First-principles data

According to ωB97X-D3(BJ), gaseous CClBrI⁻ (singlet, anion of: bromochloroiodomethyl radical) has an ω_harm (mode 1 of 6, numbered by increasing wavenumber) of 126 cm-1, an ω_harm (mode 2 of 6, numbered by increasing wavenumber) of 163 cm-1, an ω_harm (mode 3 of 6, numbered by increasing wavenumber) of 233 cm-1, an ω_harm (mode 4 of 6, numbered by increasing wavenumber) of 459 cm-1, an ω_harm (mode 5 of 6, numbered by increasing wavenumber) of 511 cm-1 and an ω_harm (mode 6 of 6, numbered by increasing wavenumber) of 588 cm-1.
At the RPBE at r²SCAN's lattice level, a defect pair of a C substitutional and a N substitutional (CSi–NSi) in silicon (charge -1, C3v symmetry, local vibrational mode: the 2nd highest of 2, 2-fold degenerate) shows a harmonic frequency calculated in the 64-atom host supercell with one k-point of 655 cm-1.
At the r²SCAN+rVV10 level, a loss peak (mostly the O-H stretch of OH bonded to Si) in the infrared difference spectrum (after less before, reacting groups only, field normal to the surface, 20 cm-1 line width) of the step O-H* + InMe3 → O-InMe2* + CH4 on α-cristobalite SiO₂(101) with a single-silanol density of 4.9 nm⁻² (1.6 nm² cell) (remark: such values missed their lab check in r2SCAN+rVV10; the product may have lower forms) shows a harmonic wavenumber of 3773 cm-1.
According to r²SCAN+rVV10, the band of the bend of NH bonded to two Si (one mode per cell) at the reacting site after the step N-MoF5* + NH3 → N-MoF4(NH2)* + HF (earlier: MoF6 binds at N-H and loses F as HF; one surface proton had also moved) on β-Si₃N₄(0001) with NH₂ and NH coverages of 6.0 and 6.0 nm⁻² (1.5 nm² cell) (remark: such values missed their lab check in r2SCAN+rVV10; the product may have lower forms) has a harmonic wavenumber of 1185 cm-1 and a harmonic band position after H → D exchange of 1015 cm-1.